Computed values

formula; space group; system; theory; remark; single-atom (Einstein) wavenumber (stiffest axis, with all other atoms held) [cm-1]; single-atom (Einstein) wavenumber (middle axis, with all other atoms held) [cm-1]; single-atom (Einstein) wavenumber (softest axis, with all other atoms held) [cm-1]
indium gallium zinc oxide (InGaZnO4); P2/m, #10; Al at the Ga position (Al(Ga)), Ga and Zn ordered in rows, charge 0, Cs symmetry, atom: the defect's Al, with 5 O as neighbours; r2SCAN meta-GGA; -; 507; 495; 351
monoclinic hafnium(IV) oxide; -; Ba-C pair (Ba(Hf)–C(O)), charge +2, at a 3-fold site of O, C1 symmetry, atom: the defect's C, with 2 O and 2 Hf as neighbours; r2SCAN meta-GGA; the structure may be metastable in r2SCAN; 1092; 993; 543